Simulation summary

At the DFT (r2SCAN) level, Pt₂Ag (Cmcm) shows a ρ_calc of 17.41 g/cm³, an average nearest-neighbour interatomic distance of 2.775 angstrom, a unit cell dimension a of 4.082 angstrom, a lattice parameter b of 11.99 angstrom and a unit cell dimension c of 3.883 angstrom. At the r²SCAN+D3(BJ) level, V2TiReS8 (Pmm2) shows a ρ_calc of 4.662 g/cm³, an average nearest-neighbour interatomic distance of 2.357 angstrom, a unit cell dimension a of 3.173 angstrom, a lattice parameter b of 12.04 angstrom, a unit cell dimension c of 5.523 angstrom and an average of the 6 shortest interatomic distances from the Re site of 2.378 angstrom.